SnTe3 (R-3m), (11-26) surface by r²SCAN -> work function 4.57 eV
PbZr (Cmcm), (010) facet by r²SCAN -> work function 4.04 eV
half-Heusler IrTaGe, (110) facet by r²SCAN -> work function 4.46 eV
Al2Pd4BaSi2 (P4/mmm), (201) facet by r²SCAN -> work function 3.59 eV
SrRh2Bi2 (P4/nmm), (103) surface by r2SCAN+rVV10 -> work function 3.87 eV
Ru2PrB2 (Fddd), (111) facet by r²SCAN -> work function 3.00 eV
ZnBa4O (Cmcm), (310) facet by r²SCAN -> work function 2.33 eV
Pd14MnLiS16 (Cm), (010) facet by r²SCAN -> work function 5.42 eV
Ti2ScGeN2 (P63mc), (10-10) facet by r²SCAN -> work function 3.19 eV
Be3Cu (P-4m2), (001) facet by r²SCAN -> work function 4.79 eV
NiV3O6 (R-3), (10-14) surface by r²SCAN -> work function 4.17 eV
AlAu (C2/m), (31-2) facet by r²SCAN -> work function 4.69 eV
Sc6Tl2Sb3Te6 (R-3), (0001) facet by r²SCAN -> work function 3.94 eV
W2ZrO6 (P21/c), (010) facet by r²SCAN -> work function 4.36 eV
VTc2Sb (Fm-3m), (331) surface by r2SCAN+rVV10 -> work function 4.11 eV
Fe2Mn3Ge3 (P63/mcm), (10-12) facet by r²SCAN -> work function 4.45 eV
Ir2Ru6V (Cmcm), (010) facet by r²SCAN -> work function 4.79 eV
GaPtMg2 (P63/mmc), (10-10) facet by r²SCAN -> work function 3.80 eV
Co2Mn (I4/mmm), (110) facet by r²SCAN -> work function 4.61 eV
Cu2SiSe3 (Imm2), (010) surface by r²SCAN -> work function 4.53 eV
Fe2Cr (P-3m1), (12-31) facet by r²SCAN -> work function 4.10 eV
AuRh5Mg6 (Cmmm), (100) facet by r²SCAN -> work function 4.25 eV
MgB2C2 (Cmce), (001) facet by r²SCAN -> work function 3.74 eV
Ga2Pt3GeSi3 (Pcca), (111) facet by r²SCAN -> work function 4.59 eV